Calculated properties

CHCCCHCHC adsorbed on O-precovered Rh(211) with 5.6 O atoms per nm², 1.07 nm² cell | rev-vdW-DF2 (remark: the layer rearranges into a higher form than its reference, and a lower one may exist; the search may have missed a lower arrangement of the layer) | d_min(C–Rh), adsorbate C to surface Rh 1.93 Å | maximum C–C bond distance in the adsorbate 1.47 Å | longest intra-adsorbate C-H bond length 1.10 Å